Computed values

compound  case  method  remark  change in the same atom's Si 2p binding energy on introducing the defect [eV]
model 3 of the SiO2/Si(001) interface  Si atom (bonded to 2 O at 1.64 to 1.65 Å and 2 Si at 2.32 to 2.35 Å; 0.6 Å from the defect's centre; 0.9 Å into the Si from the interface) at a regular Si-Si bond with added F (charge 0; spin moment 1 μB; 0.5 Å into the Si from the interface) in a stack  HSE06 ΔSCF  atoms' shifts narrowly missed their lab check; one small model of the interface; the mean of any spin-split line; the passivant doesn't stay bonded at the defect; the named bond stays whole, and another breaks; the frozen core made Si's shifts 12% too large in test molecules  0.13